First-principles data

## gaseous SnH2(vinyl), name: dihydrido(vinyl)tin
ωB97M-V//ωB97X-D3(BJ) results
Sn 5p share of the orbital emptied by vertical ionization: 66 %
Sn 5s share of the orbital emptied by vertical ionization: 12 %
C 2p share of the orbital emptied by vertical ionization: 11 %
H 1s share of the orbital emptied by vertical ionization: 8 %
root-mean-square radius of the orbital emptied by vertical ionization: 1.9 Å

## gaseous SnMe(OH), name: hydroxo(methyl)tin
ωB97M-V//ωB97X-D3(BJ) results
Sn 5p share of the orbital emptied by vertical ionization: 34 %
C 2p share of the orbital emptied by vertical ionization: 25 %
Sn 5s share of the orbital emptied by vertical ionization: 22 %
O 2p share of the orbital emptied by vertical ionization: 10 %
root-mean-square radius of the orbital emptied by vertical ionization: 1.9 Å

## gaseous SnCl, name: tin monochloride
ωB97M-V//ωB97X-D3(BJ) results
Sn 5p share of the orbital emptied by vertical ionization: 88 %
Cl 3p share of the orbital emptied by vertical ionization: 8 %
share of the orbital emptied by vertical ionization that lies outside the free atoms' occupied shells: 4 %
root-mean-square radius of the orbital emptied by vertical ionization: 1.9 Å

## gaseous SnMe3, name: trimethyltin
ωB97M-V//ωB97X-D3(BJ) results
Sn 5p share of the orbital emptied by vertical ionization: 60 %
Sn 5s share of the orbital emptied by vertical ionization: 14 %
C 2p share of the orbital emptied by vertical ionization: 13 %
H 1s share of the orbital emptied by vertical ionization: 7 %
root-mean-square radius of the orbital emptied by vertical ionization: 1.9 Å

## gaseous SnMe(NMe2), name: (dimethylamido)(methyl)tin
ωB97M-V//ωB97X-D3(BJ) results
Sn 5p share of the orbital emptied by vertical ionization: 40 %
Sn 5s share of the orbital emptied by vertical ionization: 24 %
C 2p share of the orbital emptied by vertical ionization: 24 %
root-mean-square radius of the orbital emptied by vertical ionization: 1.9 Å